When Pt transport along the Σ11 (113)/[1-10] symmetric tilt grain boundary in face-centred cubic Ir is calculated with RPBE (remark: the same calculation in r2SCAN missed its lab check), the energy difference between substitutional Pt and the most stable state of Pt there is 0.00 eV and the energy of substitutional Pt paired with an Ir-site vacancy, relative to the lowest-energy Pt state there is 1.20 eV.